BiRuO<sub>3</sub> [R3c], Sn<sub>Bi</sub> defect, 1 in 6
functional: DFT-PBEsol
remark: doubtful
near-Fermi-level density of states (DOS, window half-width ≈ 0.4 eV): 0.531 states/eV per atom

AuInSn<sub>2</sub> [P-6m2], Zn<sub>Au</sub> defect, 25% Zn
functional: LAK
remark: doubtful
near-Fermi-level density of states (DOS, window half-width ≈ 0.4 eV): 0.467 states/eV per atom